At the HSE06 on r²SCAN geometries level, an extra Y atom in organosilicate glass (SiCOH) with one methyl group to three Si (charge +1, Fermi level at mid-gap, mean over cells' lowest sites) (remark: not checked against measurements; the glass is a bond-switching model) shows a solution energy referenced to the isolated Y atom of -5.05 eV.
At the DFT (LDA) level, vacancy-compensated layered hexagonal Al0.75Sc0.25N held flat, 2.08% of the cation sublattice and 2.08% of the N sublattice vacant (stress-free, Al35Sc12N47 SQS supercell, one configuration) shows a lattice constant a of 3.373 Å and a c-axis lattice parameter of 4.214 Å.